(1 1 0)-oriented CuAu<sub>3</sub> surface in I-43m, No. 217 / r²SCAN / work function: 4.89 eV
NaAlC in P4/nmm / HSEsol / computed band gap: 2.86 eV